D024 Pt3Ti in P63/mmc, hexagonal, Pd atom occupying a Pt lattice site (PdPt) (site 1 of 2), substituted fraction x = 1/24 by GAM (remark: doubtful: it includes the strain energy of another functional's geometry) -> substitution energy 0.22 eV
InSc3Y2N6 in P2/m, monoclinic, C atom occupying a N lattice site (CN) (next to 4 Sc and 2 Y), substituted fraction x = 1/12 by SevenNet-l3i5 (machine-learned potential) -> substitution energy 3.06 eV